Calculated properties

Task: estimate the r2SCAN result for the (011) surface of Ni3AuN in Cmcm (no spin).
Answer: surface energy σ 1.4 J/m2

Task: estimate the PBEsol result for the (001) surface plane of LaTiN2 in P4/nmm.
Answer: surface energy σ 1.4 J/m2

Task: estimate the r2SCAN result for the (0001) surface plane of ScZrCu2As3 in P6_3mc.
Answer: surface energy σ 0.7 J/m2

Task: estimate the r2SCAN result for the (310) surface plane of RbWO3 in Pm-3m.
Answer: surface energy σ 0.9 J/m2

Task: estimate the r2SCAN result for the (201) surface plane of Li4Sr3Si2N6 in C2/m.
Answer: surface energy σ 0.5 J/m2

Q: What does r2SCAN give for the (102) surface of Ni13Pd4Zn2In5N4 in P4/mmm (no spin)?
A: The surface energy σ is 1.5 J/m2.

Q: What does r2SCAN+rVV10 give for the (0001) surface of KSc2AsS2 in P63/mmc (remark: may be polar)?
A: The surface energy σ is 1.3 J/m2.

Q: What does r2SCAN give for the (0001) surface plane of ordered Ge0.25Si0.75 in P-3m1?
A: The surface energy σ is 1.3 J/m2.

Q: What does r2SCAN give for the (011) surface plane of LiTl3Ag2Mg2Hg2S10 in C222?
A: The surface energy σ is 0.4 J/m2.

Q: What does r2SCAN give for the (110) surface of Li3Sn7Te10 in P4/mmm?
A: The surface energy σ is 0.2 J/m2.

Task: estimate the r2SCAN+rVV10 result for the (11-1) surface plane of CuZn2InTe2Se2 in C2.
Answer: surface energy σ 0.5 J/m2

Task: estimate the r2SCAN+rVV10 result for the (001) surface plane of KSnCl3 in Pna2_1.
Answer: surface energy σ 0.2 J/m2